When Na2H8AsPO10 in No. 6 (pressurized to 9 GPa) is calculated with DFT (r2SCAN), the calculated minimum vertical band gap is 5.592 eV.

When ordered In0.875Al0.125As in No. 111 is calculated with hybrid DFT (HSE06), the calculated minimum vertical band gap is 0.662 eV.

We ran DFT-PBE on Rb2Pt3S4 in No. 69 and found that its calculated minimum vertical band gap is 1.491 eV.

We ran PBE0 on barium antimonate in No. 162 and found that its calculated minimum vertical band gap is 5.338 eV.

When Ga5AlSb6 in No. 156 is calculated with DFT (r2SCAN), the calculated minimum vertical band gap is 0.489 eV.

When ordered Ba0.5Sr0.5HfO3 in No. 123 (+2% strain along the [110] axis, no transverse cell relaxation) is calculated with HSE06@PBE (remark: doubtful: the cells may differ in a second way, such as a distortion that only some of them made, so their differences needn't come from the stated change), the calculated minimum vertical band gap is 5.529 eV.

When potassium aurate in No. 63 (-2% uniaxial strain parallel to [001]) is calculated with PBE+D3, the calculated minimum vertical band gap is 1.944 eV.

We ran DFT (LDA) on Ga3P2As in Imm2 and found that its calculated minimum vertical band gap is 1.283 eV.

We ran DFT (r2SCAN) on Li2NbBiO6 in No. 146 ((0001) in-plane biaxial strain of +4.5%, no out-of-plane cell relaxation) and found that its calculated minimum vertical band gap is 1.652 eV.

When In2GaAlN4 in P3m1 is calculated with GW (G₀W₀@PBEsol), the calculated minimum vertical band gap is 1.124 eV.

When CuPt-ordered In0.5Ga0.5As is calculated with hybrid DFT (HSE06), the calculated minimum vertical band gap is 0.498 eV. In experiments on In0.5Ga0.5As (alloy, F-43m), the band gap is 0.72 eV (polycrystal, 300 K, direct, n = 5e16 to 2.5e18 cm-3, photoconductivity).

We ran PBEsol+SOC on an ultrathin sheet of ordered GaSe0.5S0.5 and found that its calculated minimum vertical band gap is 2.381 eV.

We ran GW (G₀W₀@LDA) on KNaH2S2 in Pm (-1% biaxial strain in the (001) plane) and found that its calculated minimum vertical band gap is 4.944 eV.

We ran LAK on Hf3SiO8 in Immm and found that its calculated minimum vertical band gap is 3.432 eV.

When GaAl2As3 in I-4m2 (+1% uniaxial strain along [001]) is calculated with HSE06@PBE, the calculated minimum vertical band gap is 2.024 eV.

When SnPbO2 in No. 36 (under biaxial strain of +3% in the (001) plane) is calculated with HSE06@PBE, the calculated minimum vertical band gap is 2.474 eV.